Calculated properties

According to transition-state theory on r2SCAN+rVV10, the reaction C8H18O3P* → C8H18O2P* + O* at a full inhibitor layer of octylphosphonic acid (bound by OctPO3H2 → PC8H18O3* + ½ H2; 5.4 per nm²) on bare W(110) (1.48 nm² cell) (remark: this method missed its lab check on layers' densities and losses; an unconfirmed saddle; faster ways of decomposing weren't searched; the product can fall back, so it assumes a further step that takes 1 s; the products may lie far above their lowest places; the saddle covers only part of the step; with estimated vibrations) has a common logarithm of the net per-site reaction rate in s⁻¹ at 150 °C, competition from other reactions ignored of 1.9, a common logarithm of the net per-site reaction rate in s⁻¹ at 250 °C, competition from other reactions ignored of 2.7, a common logarithm of the net per-site reaction rate in s⁻¹ at 350 °C, competition from other reactions ignored of 2.3 and a common logarithm of the net per-site reaction rate in s⁻¹ at 450 °C, competition from other reactions ignored of 1.9.
According to optB88-vdW//r2SCAN+rVV10, tetrakis(dimethylamido)hafnium adsorbed on a full inhibitor layer of pentanenitrile (bound by BuCN → C5H8N* + ½ H2; 2.5 per nm²) on bare (0001) face of ruthenium (1.57 nm² surface unit cell) (remark: not checked against measurements) has a molecular ΔE$_{ads}$ (negative for binding) of -1.00 eV.
At the transition-state theory on optB88-vdW//r2SCAN+rVV10 level, the reaction [C4H10O3Si]H* + Ru(EtCp)2 → [C4H10O3Si]Ru(EtCp)* + EtCpH (Ru(EtCp)2 = bis(ethylcyclopentadienyl)ruthenium) at a full inhibitor layer of butyltrihydroxysilane (bound by Si(nBu)(OH)3 + NH2* → SiC4H11O3* + NH3; 3.4 per nm²) on a-Si$_3$N$_4$ with 4.3 NH$_2$/nm² and 4.3 NH/nm² (A = 1.16 nm², P = 10 Pa) (remark: not checked against measurements; its edge-sharing tetrahedra may be unusually reactive; one patch of a glass that a learned potential made; the slab has a lower form; with estimated vibrations) shows a log10 k in s⁻¹ for the product desorption step at 250 °C of 10.8.
According to transition-state theory on r2SCAN+rVV10, the reaction Ru(dmbd)(CO)3 → Ru(dmbd)(CO)2* + CO (Ru(dmbd)(CO)3 = tricarbonyl(2,3-dimethylbutadiene)ruthenium) on (0001)-oriented hexagonal La$_2$O$_3$ with a hydroxyl-terminated surface carrying 10.0 OH sites per nm² (A = 1.20 nm², P = 10 Pa) (remark: not checked against measurements; the slab has a lower form; the surface has many forms, and lower ones may exist) has an Arrhenius desorption energy E$_{des}$ of the gaseous product, T = 250 °C of 0.17 eV, a log10(ν$_{des}$ / s⁻¹) of the gaseous product at 250 °C of 13.9 and a log10 k in s⁻¹ for the product desorption step at 250 °C of 12.2.
According to transition-state theory on optB88-vdW//r2SCAN+rVV10, the reaction MoO2Cl2 → MoO2Cl2* (between the inhibitors) at a full inhibitor layer of butanethiol (bound by BuSH → C4H9S* + ½ H2; 6.5 per nm²), less one molecule per cell, on NiAl(110) (clean surface) (A = 0.92 nm², P = 10 Pa) (remark: not checked against measurements; from a constrained structure, not a true saddle; the adsorbed precursor is ionized, so this holds only at about one per cell; the reference layer relaxed to a lower form; the top may be a constrained point on the way into the layer; with estimated vibrations) has a decadic logarithm of the rate coefficient in s⁻¹ for reaction out of the adsorbed state at 400 °C of 5.3.
At the transition-state theory on rev-vdW-DF2//r2SCAN+rVV10 level, the reaction [C5H4N]* + Ru(tmm)(CO)3 → [C5H4N]Ru(tmm)(CO)2* + CO (Ru(tmm)(CO)3 = tricarbonyl(trimethylenemethane)ruthenium) at a full inhibitor layer of pyridine (bound by pyridine → C5H4N* + ½ H2; 4.7 per nm²) on bare (111) face of copper (A = 1.48 nm², P = 10 Pa) (remark: not checked against measurements; from a constrained structure, not a true saddle; the final products' energy is unknown; with estimated vibrations) shows a common logarithm of the net per-site reaction rate in s⁻¹ at 150 °C, competition from other reactions ignored of -35.2, a common logarithm of the net per-site reaction rate in s⁻¹ at 250 °C, competition from other reactions ignored of -28.7 and a common logarithm of the net per-site reaction rate in s⁻¹ at 350 °C, competition from other reactions ignored of -24.2.
At the transition-state theory on rev-vdW-DF2//r2SCAN+rVV10 level, H2 adsorbed on Si(100)-(2×1), with one H on each dimer atom, carrying the product of Ru(chd)(CO)3 → Ru(chd)(CO)2* + CO (1.18 nm² surface unit cell) (remark: not checked against measurements) shows a log10 k$_{des}$ (k$_{des}$ in s⁻¹) for desorption of the intact molecule at 150 °C of 12.7, a log10 k$_{des}$ (k$_{des}$ in s⁻¹) for desorption of the intact molecule at 250 °C of 12.6, a log10 k$_{des}$ (k$_{des}$ in s⁻¹) for desorption of the intact molecule at 350 °C of 12.6 and a log10 k$_{des}$ (k$_{des}$ in s⁻¹) for desorption of the intact molecule at 450 °C of 12.5.
According to transition-state theory on ωB97M-V//r2SCAN+rVV10, the reaction O-[C3H9Si]* + SiH2I2 → O-SiH2I* + [C3H9Si]I at a full inhibitor layer of (dimethylamino)trimethylsilane (bound by SiMe3(NMe2) + H* → SiC3H9* + C2H7N; 2.8 per nm²) on a-SiO$_2$ with a surface OH coverage of 4.1 per nm² (A = 1.45 nm², P = 10 Pa) (remark: not checked against measurements; one patch of a glass that a learned potential made; the slab has a lower form; with estimated vibrations) has a decadic logarithm of the rate coefficient in s⁻¹ for reaction out of the adsorbed state at 400 °C of -4.6.
At the transition-state theory on r2SCAN+rVV10 level, dicarbonyl(cyclopentadienyl)(ethyl)ruthenium adsorbed on a full inhibitor layer of bis(dimethylamino)dimethylsilane (bound by SiMe2(NMe2)2 → SiC4H12N* + C2H6N*; 1.1 per nm²) on bare TiN(100) (1.78 nm² cell, gas at 10 Pa) (remark: not checked against measurements; its electronic state is in doubt; with estimated vibrations) shows a log10 of the fractional coverage of physisorbed or chemisorbed intact molecules in equilibrium with the gas at 250 °C, not counting reactions of -6.5.
At the transition-state theory on HSE06-D3(BJ)//r2SCAN+rVV10 level, the reaction O-H* + Ru(PhEt)(Et-chd) → O-Ru(PhEt)(Et-chd·H)* (Ru(PhEt)(Et-chd) = (1-ethyl-1,4-cyclohexadiene)(ethylbenzene)ruthenium) on OH-terminated 4H-SiC(0001) (one OH per surface Si atom) (A = 0.98 nm², P = 10 Pa) (remark: r2SCAN+rVV10 missed its lab check on sticking probabilities; a lower path may exist; crowded by its periodic images; on the hexagonally stacked one of this polytype's two terraces; the product can fall back, so it assumes a further step that takes 1 s) shows a common logarithm of the net per-site reaction rate in s⁻¹ at 150 °C, competition from other reactions ignored of -22.0, a common logarithm of the net per-site reaction rate in s⁻¹ at 250 °C, competition from other reactions ignored of -20.7, a common logarithm of the net per-site reaction rate in s⁻¹ at 350 °C, competition from other reactions ignored of -19.8 and a common logarithm of the net per-site reaction rate in s⁻¹ at 450 °C, competition from other reactions ignored of -19.2.
At the rev-vdW-DF2//r2SCAN+rVV10 level, bis(acetylacetonato)dioxomolybdenum adsorbed on model native oxide of Cu: Cu$_2$O(100), bridging OH coverage 5.6 per nm² (1.43 nm² surface unit cell) (remark: not checked against measurements; crowded by its periodic images) shows a molecular ΔE$_{ads}$ (negative for binding) of -1.15 eV.
According to transition-state theory on rev-vdW-DF2//r2SCAN+rVV10, the reaction AlCl3 → AlCl2* + Cl* at a full inhibitor layer of butanethiol (bound by BuSH → C4H9S* + ½ H2; 5.9 per nm²) on bare Mo(110) (1.54 nm² cell, gas at 10 Pa) (remark: not checked against measurements; from a constrained structure, not a true saddle; the inhibitors move aside, over an unknown barrier; the top may be a constrained point on the way into the layer; with estimated vibrations) has a decadic logarithm of the rate coefficient in s⁻¹ for reaction out of the adsorbed state at 250 °C of -13.8.
According to rev-vdW-DF2//r2SCAN+rVV10, the reaction O-H* + Y(MeCp)3 → O-Y(MeCp)2* + MeCpH (Y(MeCp)3 = tris(methylcyclopentadienyl)yttrium) on amorphous HfO2 with 6.7 OH per nm² (1.19 nm² cell) (remark: not checked against measurements; one patch of a glass that a learned potential made) has an E(separated products) − E(separated reactants) of -1.62 eV.
According to rev-vdW-DF2//r2SCAN+rVV10, the reaction O-H* + Hf(MeCp)2Me(OMe) → O-Hf(MeCp)2Me* + MeOH (Hf(MeCp)2Me(OMe) = methoxo(methyl)bis(methylcyclopentadienyl)hafnium) on a-InGaZnO$_4$ with a surface OH coverage of 6.9 per nm² (1.16 nm² surface unit cell) (remark: not checked against measurements; one patch of a glass that a learned potential made; the slab has a lower form) has a reaction energy from the separated reactants to the adsorbed products of -1.55 eV, an E(separated products) − E(separated reactants) of -0.64 eV and an energy of desorption of the volatile product of 0.92 eV.
According to rev-vdW-DF2//r2SCAN+rVV10, the reaction MoH(C5H5)2* + H2 → MoH2(C5H5)2* + H* (with that H on an atom that held the fragment, and then MoC10H12 leaves to the gas) on product state of O-H* + MoCp2H2 → O-MoH(C$_5$H$_5$)$_2$* + H$_2$ on a-TiO$_2$ at 4.1 OH nm⁻² (1.46 nm² surface unit cell) (remark: not checked against measurements; an approximate top, which may be no true saddle; one patch of a glass that a learned potential made) has an activation barrier from the adsorbed state of 0.67 eV and a ΔE$_{TS}$ (vs. separated reactants) of 0.57 eV.
According to transition-state theory on HSE06-D3(BJ)//r2SCAN+rVV10, the reaction Cl* + Si3H8 → SiH3* + SiH2(SiH3)Cl on Cl/Si$_{0.5}$Ge$_{0.5}$(100)-(2×1) (two Cl per dimer, one on each atom) (A = 1.22 nm², P = 10 Pa) (remark: r2SCAN+rVV10 missed its lab check on sticking probabilities; a lower path may exist; one random arrangement of the alloy; with estimated vibrations) has a common logarithm of the net per-site reaction rate in s⁻¹ at 150 °C, competition from other reactions ignored of -18.8, a common logarithm of the net per-site reaction rate in s⁻¹ at 250 °C, competition from other reactions ignored of -15.5, a common logarithm of the net per-site reaction rate in s⁻¹ at 350 °C, competition from other reactions ignored of -13.2 and a common logarithm of the net per-site reaction rate in s⁻¹ at 450 °C, competition from other reactions ignored of -11.5.